Calculated properties

Task: estimate the DFT-r2SCAN result for monoclinic Hf<sub>2</sub>NiGe in P2<sub>1</sub>/m.
Answer: intermediate-to-maximum principal plasma frequency ratio 0.91, total solar absorptance of a smooth, flat surface 46 %, luminous transmittance in daylight (10 nm film) 35 %, −ε<sub>1</sub>/ε<sub>2</sub> at 633 nm 0.08, power reflection coefficient at 633 nm 51 % and polarization-dependent reflectance difference (633 nm) 6 points

Task: estimate the r2SCAN+rVV10 result for monoclinic Mo<sub>9</sub>NiSi<sub>6</sub> in Cm.
Answer: intermediate-to-maximum principal plasma frequency ratio 0.96, total solar absorptance of a smooth, flat surface 39 %, luminous transmittance in daylight (10 nm film) 19 %, −ε<sub>1</sub>/ε<sub>2</sub> at 633 nm 0.01, power reflection coefficient at 633 nm 58 % and polarization-dependent reflectance difference (633 nm) 4 points

Task: estimate the DFT-r2SCAN result for VCu in P4/nmm.
Answer: intermediate-to-maximum principal plasma frequency ratio 1, total solar absorptance of a smooth, flat surface 40 %, luminous transmittance in daylight (10 nm film) 15 %, −ε<sub>1</sub>/ε<sub>2</sub> at 633 nm 0.00, power reflection coefficient at 633 nm 60 % and polarization-dependent reflectance difference (633 nm) 2 points

Q: What does r2SCAN+rVV10 give for Ho5TeS4 in R-3m?
A: The intermediate-to-maximum principal plasma frequency ratio is 1 and the total solar absorptance of a smooth, flat surface is 31 %.